Calculated properties

boron nitride, (110) film, ~9 Å thick, outermost B replaced by Ga by GGA-PBE => E$_{vac}$ − E$_{F}$ 3.1 eV
NiCoPd [P3m1], (11-20) surface, 6.6 Å film by GGA-PBE => E$_{vac}$ − E$_{F}$ 4.5 eV
(100)-oriented η2-AlCu surface, slab thickness = 8.9 Å by r²SCAN => E$_{vac}$ − E$_{F}$ 4.0 eV
MgZnO2 [Cmmm], (010) surface, 7.9 Å film by GGA-PBEsol => E$_{vac}$ − E$_{F}$ 4.7 eV
(001)-oriented MnP-type platinum silicide surface, slab thickness = 14.8 Å by GGA-PBEsol => E$_{vac}$ − E$_{F}$ 4.8 eV [lab value: PtSi (Pnma): work function = 5.4 eV (approximate mid-value of reported values)]
Sc$_{2}$PtZn, (110) film, ~9 Å thick, outermost Sc replaced by Ta by PW91 => E$_{vac}$ − E$_{F}$ 4.3 eV
ordered HfTe$_{0.75}$Se$_{1.25}$, sheet by GGA-PBE => E$_{vac}$ − E$_{F}$ 4.9 eV
(001)-oriented orthorhombic Ta$_{2}$NbGe$_{6}$ surface [C222], slab thickness = 20.4 Å by GGA-PBE => E$_{vac}$ − E$_{F}$ 4.4 eV
TiSnSe [P3m1], (11-20) surface, 6.7 Å film by GGA-PBE => E$_{vac}$ − E$_{F}$ 4.2 eV
Ti5C2N3 [C2/m], (100) surface, 6.7 Å film by optB88-vdW => E$_{vac}$ − E$_{F}$ 3.5 eV
RuIr [P4/mmm], (110) surface, 3.8 Å film by GGA-PBE => E$_{vac}$ − E$_{F}$ 5.3 eV
(100)-oriented tetragonal thorium diantimonide surface [P4/nmm], slab thickness = 8.7 Å by r²SCAN => E$_{vac}$ − E$_{F}$ 4.9 eV